Simulation summary

1. bare NiSi(010), in the setting Pnma, whose b is the shortest axis, surface Ni atom (bonded to 4 Si, and to Cl of the adsorbate; 0.1 Å above the adsorbate-free surface's top heavy atom) beside reacted AlMeCl2 (split into AlCl2 (on Ni and Si) and CH3 (on Si)), coverage 0.89 per nm²: r2SCAN+rVV10 (remark: the thin slab distorts; the surface is metastable, as it has a lower form; other products may be lower) shortest Ni–Si bond length 2.21 Å, max. Ni-Si bond distance 2.35 Å, bond length between surface Ni and adsorbate Cl 2.41 Å